Relaxed structures from a DFT study of Co substituting for Al at the coincidence interface of Al3Sc(111) with Ta-terminated WC-type TaN(0001)

They can include metastable forms and reference structures, such as a clean host or a free molecule. Learned potentials proposed many of the starting structures, and made any amorphous part.

A periodic cell (Al53CoN36Sc18Ta48, net moment 1.6 μB), relaxed in r2SCAN with the first 36 atoms held:
156
Lattice="8.6688 5.0049 0 -8.6688 5.0049 0 -2.8896 1.6683 25.4146" pbc="T T T"
N -4.333 2.505 21.137
N -1.443 2.498 21.141
N -8.674 5.012 21.141
N -5.771 5.012 21.141
N -2.895 5.012 21.141
N 0.008 5.012 21.141
N 2.885 5.012 21.141
N -7.223 7.51 21.137
N -4.333 7.503 21.141
N -1.443 7.51 21.137
N 1.446 7.503 21.141
N -2.881 10.017 21.141
Ta -5.78 3.341 22.597
Ta -2.886 3.341 22.597
Ta -0.001 3.341 22.597
Ta -10.112 5.842 22.645
Ta -7.223 5.839 22.597
Ta -4.333 5.842 22.645
Ta -1.443 5.839 22.597
Ta 1.446 5.842 22.645
Ta 4.336 5.839 22.597
Ta -5.775 8.346 22.597
Ta -2.89 8.346 22.597
Ta 0.004 8.346 22.597
Al -1.443 2.571 24.921
Al -8.611 4.975 24.921
Al -5.834 4.975 24.921
Al -2.831 4.975 24.921
Al -0.055 4.975 24.921
Al 2.948 4.975 24.921
Al -4.333 7.576 24.921
Al 1.446 7.576 24.921
Al -2.945 9.98 24.921
Sc -4.333 2.505 25.113
Sc -7.223 7.51 25.113
Sc -1.443 7.51 25.113
Al -2.911 1.683 1.985
Al 0.016 1.684 1.99
Sc -7.226 4.176 1.963
Al -4.336 4.151 1.988
Sc -1.447 4.175 1.957
Al 1.443 4.152 1.989
Sc 4.332 4.176 1.962
Al -5.8 6.69 1.989
Al -2.871 6.69 1.988
Al -0.019 6.691 1.985
Al 2.904 6.687 1.99
Al -1.446 9.161 1.99
Sc -4.341 2.506 4.34
Sc 1.442 2.506 4.344
Sc -1.445 7.518 4.34
Al -1.448 2.514 4.357
Al -8.659 5.012 4.37
Al -5.79 5.01 4.37
Al -2.883 5.008 4.356
Al -0.006 5.01 4.358
Al 2.892 5.001 4.369
Al 5.776 5.011 4.358
Al -4.339 7.523 4.365
Al 1.442 7.515 4.357
Sc -1.445 0.847 6.715
Al -2.9 3.348 6.729
Al -5.783 3.351 6.729
Al -0.02 3.353 6.707
Sc -4.326 5.845 6.7
Sc 1.44 5.845 6.717
Al 4.327 5.834 6.719
Al -1.451 5.853 6.727
Al -2.895 8.348 6.726
Al 0.008 8.361 6.723
Al 2.879 3.298 6.791
Al -7.182 5.887 6.808
Co -5.791 6.672 8.996
Al -2.866 1.671 9.071
Al 0.046 1.68 9.051
Al 1.468 4.128 9.05
Sc -7.233 4.175 9.122
Sc -1.456 4.185 9.108
Sc 4.333 4.184 9.116
Al -4.386 4.291 9.099
Al -2.998 6.673 9.094
Al 0.013 6.66 9.073
Al 2.871 6.672 9.071
Al -1.449 9.206 9.075
Sc 1.46 2.498 11.333
Sc -4.33 2.515 11.351
Sc -1.449 7.506 11.353
Al -5.795 5.024 11.538
Al -4.356 7.514 11.529
Al -1.434 2.537 11.574
Al -8.636 4.994 11.583
Al -2.849 4.988 11.584
Al -0.02 4.987 11.573
Al 2.923 4.988 11.582
Al 5.747 4.987 11.581
Al 1.448 7.549 11.582
Ta -10.113 5.84 13.825
Ta -4.33 5.842 13.819
Ta 1.449 5.843 13.825
Ta -5.776 3.345 13.906
Ta -2.883 3.338 13.914
Ta 0.006 3.338 13.911
Ta -7.22 5.841 13.908
Ta -1.439 5.84 13.914
Ta 4.336 5.844 13.915
Ta -5.774 8.343 13.905
Ta -2.89 8.342 13.907
Ta 0.001 8.346 13.915
N -4.332 2.507 15.374
N -1.44 2.5 15.358
N -8.671 5.01 15.357
N -5.772 5.011 15.357
N -2.889 5.009 15.357
N 0.008 5.009 15.358
N 2.889 5.01 15.357
N -7.219 7.509 15.373
N -4.332 7.504 15.356
N -1.444 7.51 15.375
N 1.449 7.507 15.357
N -2.884 10.014 15.357
Ta -5.776 3.34 16.798
Ta -2.887 3.339 16.799
Ta 0.004 3.339 16.798
Ta -10.111 5.842 16.79
Ta -7.221 5.842 16.798
Ta -4.331 5.842 16.789
Ta -1.442 5.842 16.799
Ta 1.448 5.842 16.79
Ta 4.337 5.842 16.799
Ta -5.777 8.344 16.797
Ta -2.887 8.344 16.798
Ta 0.002 8.344 16.799
N -1.442 2.502 18.25
N -8.669 5.01 18.25
N -5.774 5.009 18.249
N -2.89 5.01 18.25
N 0.006 5.009 18.25
N 2.89 5.009 18.25
N -4.332 7.507 18.249
N 1.447 7.508 18.25
N -2.884 10.014 18.25
N -4.332 2.506 18.252
N -7.221 7.51 18.251
N -1.443 7.51 18.252
Ta -5.777 3.34 19.701
Ta -2.888 3.34 19.701
Ta 0.002 3.34 19.701
Ta -10.112 5.842 19.706
Ta -7.222 5.842 19.701
Ta -4.332 5.842 19.705
Ta -1.443 5.842 19.701
Ta 1.447 5.842 19.706
Ta 4.337 5.842 19.701
Ta -5.777 8.345 19.701
Ta -2.888 8.345 19.701
Ta 0.002 8.345 19.701

A periodic cell (Al53CoN36Sc18Ta48, net moment 2 μB), relaxed in r2SCAN with the first 36 atoms held:
156
Lattice="8.6688 5.0049 0 -8.6688 5.0049 0 -2.8896 1.6683 25.4146" pbc="T T T"
N -4.333 2.505 21.137
N -1.443 2.498 21.141
N -8.674 5.012 21.141
N -5.771 5.012 21.141
N -2.895 5.012 21.141
N 0.008 5.012 21.141
N 2.885 5.012 21.141
N -7.223 7.51 21.137
N -4.333 7.503 21.141
N -1.443 7.51 21.137
N 1.446 7.503 21.141
N -2.881 10.017 21.141
Ta -5.78 3.341 22.597
Ta -2.886 3.341 22.597
Ta -0.001 3.341 22.597
Ta -10.112 5.842 22.645
Ta -7.223 5.839 22.597
Ta -4.333 5.842 22.645
Ta -1.443 5.839 22.597
Ta 1.446 5.842 22.645
Ta 4.336 5.839 22.597
Ta -5.775 8.346 22.597
Ta -2.89 8.346 22.597
Ta 0.004 8.346 22.597
Al -1.443 2.571 24.921
Al -8.611 4.975 24.921
Al -5.834 4.975 24.921
Al -2.831 4.975 24.921
Al -0.055 4.975 24.921
Al 2.948 4.975 24.921
Al -4.333 7.576 24.921
Al 1.446 7.576 24.921
Al -2.945 9.98 24.921
Sc -4.333 2.505 25.113
Sc -7.223 7.51 25.113
Sc -1.443 7.51 25.113
Al -2.91 1.683 1.987
Al 0.017 1.683 1.986
Sc -7.226 4.175 1.958
Al -4.336 4.151 1.988
Sc -1.446 4.174 1.959
Al 1.443 4.152 1.985
Sc 4.332 4.175 1.957
Al -5.799 6.688 1.986
Al -2.873 6.688 1.988
Al -0.019 6.689 1.987
Al 2.908 6.689 1.986
Al -1.446 9.155 1.987
Sc -4.336 2.51 4.339
Sc 1.442 2.508 4.334
Sc -1.449 7.51 4.339
Al -1.447 2.513 4.36
Al -8.667 5.007 4.357
Al -5.788 5.008 4.358
Al -2.889 5.009 4.36
Al -0.006 5.008 4.361
Al 2.892 5.009 4.357
Al 5.771 5.006 4.36
Al -4.338 7.519 4.357
Al 1.443 7.52 4.359
Sc -1.45 0.837 6.718
Al -5.777 3.349 6.726
Al -2.895 3.348 6.737
Al -0.007 3.345 6.726
Al 2.888 3.345 6.718
Al -7.227 5.844 6.716
Sc -4.341 5.848 6.718
Al -1.452 5.846 6.736
Al 4.332 5.844 6.716
Sc 1.445 5.851 6.718
Al -2.895 8.34 6.728
Al 0 8.349 6.716
Al -2.883 1.668 9.069
Al -0.02 1.669 9.078
Sc -7.228 4.181 9.106
Al -4.32 4.236 9.136
Sc -1.452 4.181 9.135
Al 1.438 4.2 9.081
Sc 4.329 4.179 9.107
Al -2.931 6.638 9.134
Al -5.773 6.675 9.07
Al 0.008 6.675 9.069
Al 2.878 6.68 9.075
Al -1.451 9.194 9.077
Sc -4.332 2.505 11.36
Sc 1.451 2.506 11.361
Sc -1.441 7.513 11.361
Al -1.467 2.608 11.586
Al -8.63 4.995 11.58
Al -5.744 4.997 11.568
Al -0.098 4.98 11.586
Al 2.923 4.986 11.579
Al 5.75 4.986 11.581
Al -4.305 7.49 11.567
Al 1.452 7.552 11.581
Co -2.909 5.018 11.651
Ta -10.11 5.846 13.822
Ta -4.333 5.844 13.838
Ta 1.445 5.84 13.821
Ta -5.779 3.345 13.912
Ta 0.009 3.337 13.921
Ta -2.884 3.351 13.899
Ta -7.217 5.839 13.912
Ta -1.45 5.834 13.9
Ta 4.341 5.846 13.912
Ta -5.771 8.343 13.911
Ta -2.892 8.345 13.912
Ta 0.002 8.339 13.912
N -4.329 2.509 15.374
N -1.443 2.503 15.358
N -8.67 5.01 15.358
N -5.773 5.009 15.366
N -2.891 5.011 15.354
N 0.005 5.011 15.358
N 2.889 5.011 15.358
N -7.219 7.509 15.377
N -4.33 7.508 15.366
N -1.444 7.507 15.374
N 1.448 7.505 15.359
N -2.881 10.016 15.36
Ta -5.776 3.339 16.799
Ta -2.887 3.339 16.797
Ta 0.003 3.34 16.8
Ta -10.111 5.842 16.789
Ta -7.221 5.842 16.8
Ta -4.332 5.842 16.792
Ta -1.441 5.842 16.797
Ta 1.448 5.842 16.789
Ta 4.338 5.844 16.798
Ta -5.777 8.345 16.8
Ta -2.886 8.345 16.799
Ta 0.002 8.344 16.798
N -2.889 5.01 18.25
N -4.332 2.506 18.252
N -1.442 2.502 18.25
N -8.669 5.009 18.25
N -5.774 5.009 18.251
N 0.006 5.01 18.25
N 2.89 5.01 18.25
N -7.221 7.511 18.253
N -4.332 7.508 18.251
N -1.442 7.511 18.252
N 1.447 7.507 18.25
N -2.884 10.015 18.251
Ta -5.777 3.339 19.701
Ta -2.887 3.34 19.701
Ta 0.002 3.34 19.701
Ta -10.112 5.842 19.705
Ta -7.222 5.842 19.701
Ta -4.332 5.842 19.706
Ta -1.443 5.842 19.7
Ta 1.447 5.842 19.705
Ta 4.337 5.842 19.701
Ta -5.777 8.345 19.701
Ta -2.887 8.345 19.701
Ta 0.002 8.345 19.701
